Simulation summary

## CuZnP2O7 (C2)
r2SCAN+U results
remark: not an altermagnet
spin polarisation of a current along its best direction: 0.00 %
largest altermagnetic splitting: 0.00 eV
mean altermagnetic splitting: 0.000 eV

## triclinic CuZnMo<sub>2</sub>O<sub>8</sub> (#1)
r2SCAN+U results
remark: not an altermagnet
spin polarisation of a current along its best direction: 0.00 %
largest altermagnetic splitting: 0.00 eV
mean altermagnetic splitting: 0.000 eV

## orthorhombic Ba<sub>3</sub>CrO<sub>6</sub> (#36)
r2SCAN+U results
remark: not an altermagnet
spin polarisation of a current along its best direction: 0.00 %
largest altermagnetic splitting: 0.00 eV
mean altermagnetic splitting: 0.000 eV

## Eu2OsH6 (Fm-3m)
r2SCAN results
remark: not an altermagnet
spin polarisation of a current along its best direction: 0.00 %
largest altermagnetic splitting: 0.00 eV
mean altermagnetic splitting: 0.000 eV